Simulation summary

wurtzite AlN in No. 186, Pt_Al, charge +2, spin 1/2, about Cs symmetry, nucleus: Al with 4 N at 1.87 to 1.96 Å, 3.25 Å from the atom with the most spin, mean of 2 alike by r²SCAN on HSE06 geometries → ²⁷Al quadrupolar coupling constant 5.41 MHz, N↑ − N↓ in the atom's Voronoi cell 0.003 electrons